First-principles data

DFT-PBEsol run on MgBeSe2 (P3m1), (11-20) surface, 9.7 Å film finished: ionization energy = 5.8 eV
r²SCAN+D3(BJ)-ATM run on PdCuSn4 (Fmmm), neutral tin vacancy (VSn), 24-atom cell, μi = μi(pure element) (remark: doubtful) finished: E_form = 0.3 eV
DFT-PBEsol run on GaSe2, sulfur-on-selenium substitution (SSe) (2-fold site) in a sheet, substitution level 1/48 finished: ionization energy = 4.8 eV
SevenNet-l3i5 (machine-learned potential) run on Pu4S3OF4 (I-42m) finished: volume per atom = 19 A^3/atom
rev-vdW-DF2 run on Ir5Sn7 (I4mm), platinum-on-iridium substitution (PtIr) (9-fold site), substitution level 1/15 finished: DOS within ~0.4 eV of EF = 0.367 states/eV per atom
MACE-MPA-0 (machine-learned potential) run on Co4Ni5(1 0 0) slab (I4/mmm), d_slab = 11.0 Å finished: surface formation energy = 2.7 J/m2
DFT-PBEsol run on Sc2FeAl4Ge2 (I4/mmm) finished: bulk modulus B0 = 102 GPa
DFT-HSE06 run on Sr3Mg2Au3Sn (Amm2), (010) surface, 20.2 Å film (remark: doubtful: it includes the strain energy of another functional's geometry) finished: surface formation energy = 0.8 J/m2
DFT-PBEsol run on WRuB4 (P-6m2) finished: calculated Eg = 0.0 eV
RS-DDH run on SrSnS3 (R-3), antimony-on-tin substitution (SbSn), substitution level 1/6 (remark: doubtful: the run may have ended in a false, metastable or unconverged electronic or spin state) finished: calculated maximum gap around the Fermi energy = 1.072 eV, calculated E_gap (HOMO-LUMO) = 0.000 eV, total spin moment per cell = 0.500 μB, maximum spin magnetic moment on a single atom = 0.098 μB
DFT-r2SCAN run on In3Ga2Al2As7 (P1), neutral In vacancy (site 1 of 3), 28-atom cell finished: mean radial displacement of the defect's first coordination shell (positive outward) = -0.252 Å, largest host-atom relaxation distance = 0.333 Å
vdW-DF-C09 run on TaMnCo2(1 1 0) slab (Fm-3m), d_slab = 6.2 Å (remark: doubtful: the result may owe much to the strain of another method's geometry) finished: workfunction = 4.4 eV
DSH run on HgZn6Te7 (P1), neutral zinc antisite on the tellurium site (ZnTe) (site 6 of 7), 28-atom supercell finished: calculated maximum gap around the Fermi energy = 0.779 eV, calculated E_gap (HOMO-LUMO) = 0.779 eV
BEEF-vdW run on Sr3Pt7Au2 (C2/m), silver-on-gold substitution (AgAu), substitution level 1/6 finished: DOS within ~0.4 eV of EF = 0.508 states/eV per atom
r²SCAN+D3(BJ) run on WMo2S5Te (Cm), nanosheet, 2 layers thick (remark: doubtful) finished: electron affinity χ = 3.7 eV
PET-MAD-S 1.6 (machine-learned potential) run on Zr4Ti4Zn4GaSi3 (I222) finished: formation energy = -0.5 eV/atom
HLE16 run on Ca2FePbO6 (P21/c) (remark: not the ground state) finished: maximum spin magnetic moment on a single atom = 3.470 μB
DFT-r2SCAN run on Hf2Se3 (Cc), sulfur-on-selenium substitution (SSe) (site 3 of 6), substitution level 1/24 finished: substitution energy = -0.6 eV
DFT-PBEsol run on NaGaSi (P-3m1) finished: calculated maximum gap around the Fermi energy = 0.250 eV, calculated E_gap (HOMO-LUMO) = 0.250 eV
DFT-HSE06 run on NaSnF2Br (P21/m) (remark: doubtful) finished: electron band mass = 0.64 m₀
rMS-RPBEl run on Ti2Te3(1 0 0) slab (C2/m), d_slab = 18.0 Å finished: calculated Eg = 0.0 eV
DFT-r2SCAN run on Rh3Cu (C2/m), neutral rhodium vacancy (VRh) (site 2 of 3), 32-site supercell, μ_Cu at the Cu-rich limit finished: E_form = 1.5 eV
EAM (force field) run on TaFePt2 (I4/mmm) finished: lowest zone-centre optic mode frequency (negative when imaginary) = 100.7 cm⁻¹
optB88-vdW run on HfZr2NbN4(11-20) slab (R-3m), d_slab = 6.4 Å (remark: doubtful: it includes the strain energy of another functional's geometry) finished: surface formation energy = 2.8 J/m2